DFT results

## Li₂NbO₆Ta (R3)
r²SCAN results
mean Bader charge (Li): 0.91 e
mean Bader charge (Ta): 3.02 e
mean Bader charge (Nb): 2.90 e
mean Bader charge (O): -1.29 e

## Cr₄CuSe₈Tl (F-43m)
r²SCAN results
mean Bader charge (Tl): 0.76 e
mean Bader charge (Cu): 0.49 e
mean Bader charge (Cr): 1.27 e
mean Bader charge (Se): -0.79 e

## Pt₅Si₂Sr (Immm)
r²SCAN results
mean Bader charge (Sr): 1.43 e
mean Bader charge (Pt): -0.83 e
mean Bader charge (Si): 1.37 e

## C₁₃H₉AgN₄O₃ (Cc)
r²SCAN+rVV10 results
mean Bader charge (Ag): 0.65 e
mean Bader charge (C): 0.25 e
mean Bader charge (O): -0.58 e
mean Bader charge (N): -0.75 e
mean Bader charge (H): 0.09 e

## IrMgSi (Pnma)
r²SCAN results
mean Bader charge (Mg): 1.64 e
mean Bader charge (Ir): -2.34 e
mean Bader charge (Si): 0.70 e

## In₇Pt₂Zr (I4/mmm)
r²SCAN results
mean Bader charge (Zr): 1.19 e
mean Bader charge (Pt): -1.35 e
mean Bader charge (In): 0.22 e

## LiO₄PtRb₃ (C2/c)
r²SCAN results
mean Bader charge (Rb): 0.84 e
mean Bader charge (Li): 0.88 e
mean Bader charge (Pt): 1.18 e
mean Bader charge (O): -1.14 e

## AlCuF₆Rb (Pnma)
r²SCAN+U results
mean Bader charge (Rb): 0.93 e
mean Bader charge (Cu): 1.48 e
mean Bader charge (Al): 2.64 e
mean Bader charge (F): -0.84 e